{"formula": "gas-phase reaction MoO2Br2 + Si(NH2)4 → MoO(NHSi(NH2)3)(OH)Br2", "case": "second reactant: a molecular model of an amino group; surface modeled: silicon nitride", "xc": "PBE0-D3(BJ)//ωB97X-D3(BJ) (ωB97X-V for some structures)", "remark": "not checked against measurements; another of the model's groups binds in the highest saddle, which may lie too low", "activation enthalpy at 298 K (from separated reactants, singlet path) [kJ/mol]": 44.4}
{"formula": "gas-phase reaction WO(OiPr)4 → W(O)H(OiPr)3 + Me2CO", "xc": "ωB97M(2)//PBE0-D3(BJ)", "remark": "not checked against measurements", "activation enthalpy at 298 K (one step) [kJ/mol]": 171.9}
{"formula": "the gas-phase protolysis RuCp2 + HI → RuCpI + CpH", "xc": "PBE0-D3(BJ)//ωB97X-D3(BJ)", "remark": "the same calculation in ωB97M-V missed its lab check on activation energies; the saddle lies below the separated products", "activation enthalpy at 298 K (from separated reactants, singlet path) [kJ/mol]": 108.9}
{"formula": "gas-phase reaction Sn(hfac)2 + H2O → Sn(OH)(hfac) + Hhfac", "case": "hfac: hexafluoroacetylacetonato", "xc": "PBE0-D3(BJ)", "remark": "not checked against measurements; the saddle lies below the separated products; the barrier from the reactants' complex may be much higher", "activation enthalpy at 298 K (one step, from separated reactants) [kJ/mol]": 33.9, "activation entropy at 298 K and 1 bar (one step, from separated reactants) [J/(mol K)]": -148}
{"formula": "gas-phase reaction SnH3(SH) → SnH2 + H2S", "xc": "PBE0-D3(BJ)", "remark": "not checked against measurements", "activation enthalpy at 298 K (one step) [kJ/mol]": 171.6, "activation entropy at 298 K and 1 bar (one step) [J/(mol K)]": 3}
{"formula": "the gas-phase reaction Al(CH3CH(CH2)CH3)2(N(CH3)2) → Al(CH3CH(CH2)CH3)(N(CH3)2)(CH3) + CH3CHCH2", "xc": "RPBE//PBE0-D3(BJ)", "remark": "the same calculation in ωB97M-V missed its lab check on main-group barriers", "activation enthalpy at 298 K (one step) [kJ/mol]": 159.5}
{"formula": "gas-phase reaction BCl2(NiPr2) → BHCl2 + iPrN=CMe2", "xc": "CCSD(T)//PBE0-D3(BJ)", "remark": "not checked against measurements", "activation enthalpy at 298 K (one step) [kJ/mol]": 213.8}
{"formula": "gas-phase reaction Bi(OtBu)3 → Bi(OH)(OtBu)2 + Me2C=CH2", "xc": "r2SCAN-D4//PBE0-D3(BJ)", "remark": "not checked against measurements", "activation enthalpy at 298 K (one step) [kJ/mol]": 207.2}
{"formula": "gas-phase reaction Si(NMe2)3(OEt) → SiH(NMe2)3 + MeCHO", "xc": "r2SCAN-D4//PBE0-D3(BJ)", "remark": "not checked against measurements", "activation enthalpy at 298 K (one step) [kJ/mol]": 278.7}
{"formula": "the gas-phase protolysis ScCp3 + HI → ScCp2I + CpH", "xc": "ωB97M-V//ωB97X-D3(BJ)", "remark": "this method missed its lab check on activation energies", "activation enthalpy at 298 K (from separated reactants, singlet path) [kJ/mol]": 15.9}
{"formula": "reaction of GaF3 with Si2H6 to form Ga(SiH3)F2 and SiH3F in the gas phase", "xc": "ωB97M-V//ωB97X-D3(BJ)", "remark": "not checked against measurements", "activation enthalpy at 298 K (from separated reactants, singlet path) [kJ/mol]": 31.6}
{"formula": "homogeneous gas-phase protolytic reaction between WOCl4 and N2H4 producing WO(NH2NH)Cl3 and HCl", "xc": "ωB97M-V//ωB97X-D3(BJ)", "remark": "this method missed its lab check on activation energies", "activation enthalpy at 298 K (from separated reactants, singlet path) [kJ/mol]": -20.2}